Ti diffusion along the symmetrical [1$\bar{1}$0] tilt boundary (Σ = 3, (112) boundary plane) in face-centred cubic Rh
functional: DFT (PBEsol)
remark: the same calculation in r2SCAN missed its lab check
energy of Ti in the substitutional position above its ground-state configuration there: 0.00 eV
energy of substitutional Ti paired with an Rh-site vacancy, relative to the lowest-energy Ti state there: 1.61 eV
interstitial or interstitialcy Ti defect energy, with the most stable Ti state there as zero: 2.51 eV

bare Co(0001) surface, ordered monolayer of the sulfonic acid C6H6O3S (R-SO3H → RSO3* + ½ H2, R = phenyl), 3.81 molecules per nm², 2 per cell
functional: r2SCAN+rVV10 on rev-vdW-DF2 geometries
remark: this kind of calculation missed its lab check; such changes were mostly too negative
ΔΦ: -2.69 eV

hafnium silicate [I4$_{1}$/amd], Rh$_{\mathrm{Si}}$, with the pure elements as reservoirs
functional: hybrid DFT (HSE06)
remark: an unsure finite-size correction; a hybrid suits this metal reservoir poorly; not checked against measurements
formation energy at the VBM for charge state -5: 35.10 eV

α-quartz SiO2 [P3221], C on O's site next to C on Si's site, in its lowest form at each charge
functional: DD-r2SCAN
remark: depends on the cell's size; not checked against measurements
relaxation volume ΔV$_{rel}$ of the 0 charge state: -6.6 Å³
biaxial strain coefficient of the formation energy, (001) plane, tensile strain positive, charge state q = 0: 114 meV/%
strain sensitivity of the defect formation energy under [100] uniaxial tensile stress, signed minimum over orientations (q = 0): 11 meV/%
strain derivative of the defect formation energy for uniaxial stress along [100] (tensile strain positive), charge state 0, maximum over defect orientations: 103 meV/%

H$_{2}$ adsorbed on the N(CH$_{3}$)$_{2}$-precovered (2.9 nm⁻²), Al/Ir-terminated IrAl(110) surface, 1.02 nm² cell
functional: optB88-vdW//rev-vdW-DF2
remark: the same calculation in rev-vdW-DF2 missed its lab check on clean surfaces
E$_{ads}$ (negative if bound): -0.10 eV

gas-phase dissociative electron attachment e⁻ + Fe(CO)3(thf) → Fe(CO)2(thf)⁻ + CO, thf: tetrahydrofuran
functional: PBE0-D3(BJ)//ωB97X-D3(BJ)
remark: not checked against measurements; a ground state's spin is unsure
thermochemical reaction threshold ΔE(0 K): 1.33 eV

zinc oxide, (Vac$_{\mathrm{Zn}}$ + F$_{\mathrm{O}}$) complex, net spin 2 μB at charge +1 and 1 μB at charge 0
functional: DD-r2SCAN + one-dimensional multiphonon theory with HSE06 coupling
remark: the carrier changes its orbital on the way; from an extrapolated curve; other routes probably dominate; such values missed their lab check badly, and real capture can be far faster
direct non-radiative multiphonon capture cross-section for electrons at 300 K, defect initially in charge state +1: 2.1e-21 cm²

water-induced rupture of the Ge–Ge bond in the model germanium cluster GeH$_{2}$(OH)-GeH$_{3}$ with the aid of NH$_{3}$ in aqueous medium, 3 further explicit waters, etchant at 1 mol/L, associative path
functional: PBE0-D3(BJ)/SMD//B3LYP-D4
remark: this method missed its lab check
free energy of the pre-reaction complex with respect to the isolated reactants at 25 °C: 17.2 kJ/mol
ΔG of the first intermediate (adduct) vs. separated reactants at 25 °C: 53.1 kJ/mol
free energy of the Ge–Ge cleavage transition state TS2 at 25 °C relative to the reactants at infinite separation: 100.9 kJ/mol
ΔG(IM2) relative to isolated reactants (bond cleaved, new group on central atom, T = 25 °C): 85.8 kJ/mol
relative Gibbs energy of the third transition state (hydrogen transfer, 25 °C, separated reactants = 0): 107.2 kJ/mol
G(product complex) − G(separated reactants) at 25 °C: 22.5 kJ/mol

reaction Co(iPr-dad)2* → Co(CH3CH(CH3)NCHCNCH(CH3)CH3)(iPr-dad)* + H* on Co/Si-terminated CoSi(100) precovered with 10.2 H per nm², 1.56 nm² cell, iPr-dad: 1,4-diisopropyl-1,4-diazabutadiene
functional: harmonic transition-state theory on RPBE//rev-vdW-DF2
remark: may be too fast, as any rise to the separated fragments isn't counted; the reactant is unbound in this method, so this means little
200 °C forward rate constant, log10(k/s⁻¹): -10.7
300 °C forward rate constant, log10(k/s⁻¹): -6.7
400 °C forward rate constant, log10(k/s⁻¹): -3.8

near-interface N_O in an a-HfO$_{2}$/a-InGa$_{3}$Zn$_{2}$O$_{8}$ stack, 0.6 Å into the amorphous InGa3Zn2O8 from interface 1, at a site bonded to 1 Ga + 1 Hf + 1 Zn
functional: TASK
remark: one site in one model; a metastable level in HSE06; the same calculation in HSE06 missed its lab check
E$_{t}$ − E$_{v}$ (0/-1), a-InGa$_{3}$Zn$_{2}$O$_{8}$: 1.60 eV

chlorine-covered germanium (001) 2×1 surface, neutral Pb atom on Ge's site, 1.28 nm² cell
functional: RPBE//r2SCAN+rVV10
remark: r2SCAN+rVV10 missed its lab check
layer-9-to-top-layer segregation energy, negative values favour segregation: -0.25 eV
ΔE(9→2), negative when favorable: -0.12 eV
E$_{seg}$, 9th → 3rd layer, between dimer rows (negative if favorable): -0.18 eV
energy of the atom in the third layer under a dimer row relative to the ninth layer: 0.02 eV
energy change on moving the atom from the ninth to the fourth layer, between dimer rows: -0.15 eV
energy of the atom in the fourth layer under a dimer row relative to the ninth layer: 0.10 eV

amorphous In-Zn-O with In:Zn = 1:2, In atom (bonded to 6 O; 3.56 Å from the defect) at an O vacancy holding one H (charge -1; as H on metal; the missing O was bonded to 4 Zn; nearest metals Zn at 1.7 Å, Zn at 1.7 Å, Zn at 1.9 Å, Zn at 2.3 Å and Zn at 3.2 Å)
functional: DFT (r2SCAN)
remark: not checked against measurements; a learned potential made the glass; it may ionize in a larger cell; metals trap two of the electrons, and in HSE06 such forms are almost never as stable as charge +1; without the cell's charged background, about 0.2 eV higher per unit of positive charge; with the core hole its sign may differ
In 1s binding energy shift in the initial-state approximation, relative to the In mean in the pristine film: -0.03 eV
In 1s binding energy shift in the initial-state approximation, relative to the same atom without the defect: -0.07 eV